At the r2SCAN level, TiIrBr6 [C2/c, #15] shows a magnetic moment of 0.1 μB per atom.
At the PBE level, PdAuSn4Sb4 [C222] (+2.4% uniaxial strain along [010]) (remark: doubtful) shows a density of states within about 0.2 eV of the Fermi level of 0.509 states/eV per atom and an energy relative to the unstrained cell of 3.064 meV/atom.
At the PBEsol level, Hg8SSe3Te4 [C2/m, #12] shows a density of 10.06 g/cm³, a mean distance to the nearest neighbour of 2.851 Å, a lattice constant a of 14.31 Å, a lattice constant b of 8.219 Å, a lattice constant c of 7.071 Å and a β of the conventional cell of 109.0 °.
At the HSE06 level, an atomically thin sheet of BiSbSeTe2 (in-plane ε_xx = ε_yy = +4%) (remark: doubtful) shows an ionization energy of 5.7 eV.